crystal  symmetry  theory  computed energy band gap [eV]
Ga2In3PSb4  Imm2, no. 44  PBEsol  0.00